Calculated properties

| compound | symmetry | case | functional | E_f [eV] |
|---|---|---|---|---|
| Ca2ZnN2 | I4/mmm | neutral Zn-on-Ca antisite, 25-atom cell, from the pure elements | SevenNet-l3i5 (machine-learned potential) | 2.83 |